Calculated properties

Formula  System  Theory  Remark  Forward activation barrier from the adsorbed reactant [eV]
loss of one O atom from adsorbed MoO$_{2}$Cl to the Mo(110) surface, leaving MoOCl* and O*, at an oxygen precoverage of 8.0 atoms per nm²  lateral cell area: 1.12 nm²  RPBE//rev-vdW-DF2  the layer rearranges into a higher form than its reference, and a lower one may exist; the barrier may be too high, as the path starts above the reactants' lowest state; the saddle has no imaginary mode on a rigid slab  0.86